With r²SCAN-D4/SMD//B3LYP-D4 with no outer waters, we obtain for the aqueous ligand exchange [Ru(H2O)6]³⁺ + C2H6O7P2²⁻ → [Ru(C2H6O7P2)(H2O)4]⁺ + 2 H2O (ligand, in any protonation state: 1-hydroxyethane-1,1-diphosphonate) (remark: the same calculation in ωB97M-V/SMD missed its lab check; the method's mean absolute error on like measurements is 8.8 log units) a log₁₀ K_bind (25 °C) of 27.2.
With r²SCAN-D4/SMD//B3LYP-D4 with no outer waters, we obtain for the displacement of 5 H2O from [Pb(H2O)6]²⁺(aq) by C4H4O6²⁻(aq) to form [Pb(C4H4O6)(H2O)](aq) (ligand, in any protonation state: L-tartrate) (remark: the same calculation in ωB97M-V/SMD missed its lab check; the method's mean absolute error on like measurements is 8.8 log units) a log₁₀ K_bind (25 °C) of 10.7.